Computed values

CuC2N3 [Pnma], at 12 GPa | DFT (r2SCAN) | distance from C to its farthest first-shell neighbor 1.285 Å | relative volume variation -27.41 %
C<sub>6</sub>H<sub>2</sub>Br<sub>2</sub>N<sub>2</sub>O [No. 19] | HSE06+D3 | distance from C to its farthest first-shell neighbor 1.431 Å